compound & symmetry & functional & result \\
\hline
tetragonal Ga3AuPd4Sr2 & No. 115 & r2SCAN & main component V_zz of the EFG tensor at Au 6.17 ×10²¹ V/m²; quadrupole asymmetry parameter for gold 0.00 \\
AgAuZn & P-6m2 & r2SCAN & main component V_zz of the EFG tensor at Au -3.99 ×10²¹ V/m²; quadrupole asymmetry parameter for gold 0.00; magnitude of e²qQ/h at the Au site 52.8 MHz; highest-frequency Au NQR line 26.4 MHz \\
monoclinic C11H8HgI3N3O & No. 12 & r2SCAN+rVV10 & main component V_zz of the EFG tensor at Hg -38.3 ×10²¹ V/m²; quadrupole asymmetry parameter for mercury 0.85; magnitude of e²qQ/h at the Hg site 358 MHz; highest-frequency Hg NQR line 199 MHz; quadrupole asymmetry parameter for oxygen 0.06 \\
YMg3Au4 & P4/mmm & r2SCAN & main component V_zz of the EFG tensor at Au 2.81 ×10²¹ V/m²; quadrupole asymmetry parameter for gold 0.98; magnitude of e²qQ/h at the Au site 37.2 MHz; highest-frequency Au NQR line 21.4 MHz \\
hexagonal GaAu2Ca & No. 194 & r2SCAN & main component V_zz of the EFG tensor at Au 3.11 ×10²¹ V/m²; quadrupole asymmetry parameter for gold 0.00 \\
Ni2RhAu & P4/mmm & r2SCAN & main component V_zz of the EFG tensor at Rh -0.55 ×10²¹ V/m² \\
monoclinic AuNaTe2 & No. 14 & r2SCAN+rVV10 & main component V_zz of the EFG tensor at Au 25.5 ×10²¹ V/m²; quadrupole asymmetry parameter for gold 0.17 \\
tetragonal AlAu4 & No. 87 & r2SCAN & main component V_zz of the EFG tensor at Au 2.80 ×10²¹ V/m²; quadrupole asymmetry parameter for gold 0.93; magnitude of e²qQ/h at the Au site 37.1 MHz; highest-frequency Au NQR line 21.0 MHz \\
rhombohedral AlPt2Ba2 & No. 166 & r2SCAN+rVV10 & main component V_zz of the EFG tensor at Pt 14.6 ×10²¹ V/m²; quadrupole asymmetry parameter for platinum 0.00 \\
BaSrLa2Ir & P4/mmm & r2SCAN & main component V_zz of the EFG tensor at Ir -34.5 ×10²¹ V/m²; quadrupole asymmetry parameter for iridium 0.00; magnitude of e²qQ/h at the Ir site 681 MHz; highest-frequency Ir NQR line 341 MHz \\
rhombohedral Zn15Au2Ba2 & No. 166 & r2SCAN & main component V_zz of the EFG tensor at Au 10.3 ×10²¹ V/m²; quadrupole asymmetry parameter for gold 0.00; magnitude of e²qQ/h at the Au site 137 MHz; highest-frequency Au NQR line 68.4 MHz \\
tetragonal Ir2TiScCa & No. 119 & r2SCAN & main component V_zz of the EFG tensor at Ir -27.3 ×10²¹ V/m²; quadrupole asymmetry parameter for iridium 0.17; magnitude of e²qQ/h at the Ir site 538 MHz; highest-frequency Ir NQR line 270 MHz \\
triclinic Sn2PtMg2 & No. 2 & r2SCAN & main component V_zz of the EFG tensor at Pt -12.5 ×10²¹ V/m²; quadrupole asymmetry parameter for platinum 0.48 \\
tetragonal Pt4CaSi2 & No. 136 & r2SCAN & main component V_zz of the EFG tensor at Pt -8.99 ×10²¹ V/m²; quadrupole asymmetry parameter for platinum 0.34 \\
PtCuIn & P4/nmm & r2SCAN & main component V_zz of the EFG tensor at Pt -1.75 ×10²¹ V/m²; quadrupole asymmetry parameter for platinum 0.00 \\
orthorhombic IrLa3Sb & No. 62 & r2SCAN+rVV10 & main component V_zz of the EFG tensor at Ir -22.6 ×10²¹ V/m²; quadrupole asymmetry parameter for iridium 0.61; magnitude of e²qQ/h at the Ir site 445 MHz; highest-frequency Ir NQR line 236 MHz \\
monoclinic HgCsF2 & No. 14 & r2SCAN & main component V_zz of the EFG tensor at Hg -39.8 ×10²¹ V/m²; quadrupole asymmetry parameter for mercury 0.31 \\
orthorhombic AuLa3O & No. 62 & r2SCAN+rVV10 & main component V_zz of the EFG tensor at Au 18.9 ×10²¹ V/m²; quadrupole asymmetry parameter for gold 0.63; magnitude of e²qQ/h at the Au site 249 MHz; highest-frequency Au NQR line 133 MHz \\
tetragonal Ir2Ba3O7 & No. 139 & r2SCAN & main component V_zz of the EFG tensor at Ir -7.78 ×10²¹ V/m²; quadrupole asymmetry parameter for iridium 0.00; magnitude of e²qQ/h at the Ir site 153 MHz; highest-frequency Ir NQR line 76.7 MHz \\
monoclinic NpAuNa2O6 & No. 12 & r2SCAN & main component V_zz of the EFG tensor at Au 13.7 ×10²¹ V/m²; quadrupole asymmetry parameter for gold 0.29 \\
tetragonal PdYbP & No. 109 & r2SCAN & main component V_zz of the EFG tensor at P -1.65 ×10²¹ V/m²; quadrupole asymmetry parameter for phosphorus 0.22 \\
trigonal Ir2MgBa3O9 & No. 164 & r2SCAN & main component V_zz of the EFG tensor at Ir -2.34 ×10²¹ V/m²; quadrupole asymmetry parameter for iridium 0.00 \\
trigonal IrCeI & No. 164 & r2SCAN+rVV10 & main component V_zz of the EFG tensor at Ir 13.2 ×10²¹ V/m²; quadrupole asymmetry parameter for iridium 0.00; magnitude of e²qQ/h at the Ir site 261 MHz; highest-frequency Ir NQR line 131 MHz; main component V_zz of the EFG tensor at I 2.76 ×10²¹ V/m² \\
orthorhombic Pt2Rh3Ca8 & No. 65 & r2SCAN & main component V_zz of the EFG tensor at Pt -9.62 ×10²¹ V/m²; quadrupole asymmetry parameter for platinum 0.14 \\